{"formula": "AuAg", "sg": "I41/amd", "case": "started as Fddd", "xc": "RPA@r²SCAN", "energy difference ΔE with respect to the I41/amd phase [meV atom⁻¹]": 0.110}
{"formula": "MoGa", "sg": "R-3m", "xc": "vdW-DF-C09", "remark": "doubtful: it includes the strain energy of another functional's geometry", "energy difference ΔE with respect to the I41/amd phase [meV atom⁻¹]": -99.43}
{"formula": "CeSn", "sg": "Pm-3m", "xc": "BLYP", "remark": "doubtful: it includes the strain energy of another functional's geometry", "energy difference ΔE with respect to the I41/amd phase [meV atom⁻¹]": 20.23}
{"formula": "SiO2", "sg": "P6222", "xc": "DFT-HSE06", "remark": "doubtful: it includes the strain energy of another functional's geometry", "energy difference ΔE with respect to the I41/amd phase [meV atom⁻¹]": -12.23}
{"formula": "BaGe2", "sg": "P6/mmm", "xc": "DFT-HSE06", "remark": "doubtful: it includes the strain energy of another functional's geometry", "energy difference ΔE with respect to the I41/amd phase [meV atom⁻¹]": 50.94}
{"formula": "IrPt", "sg": "Pm-3m", "xc": "DFT-HSE06", "remark": "doubtful: it includes the strain energy of another functional's geometry", "energy difference ΔE with respect to the I41/amd phase [meV atom⁻¹]": 329.1}